DFT results

Ruddlesden-Popper Sr3Ti2O7 with 2 Ba for Sr in 2 formula units, lowest arrangement found, stress-free, space group I4/mmm, the ideal Ruddlesden-Popper cell's axes a ≤ b | DFT-PBEsol (remark: the same calculation in r2SCAN+rVV10 missed its lab check) | Δε_soft/ε_ion along a 0.97 | soft-mode share of the b-axis lattice permittivity 0.97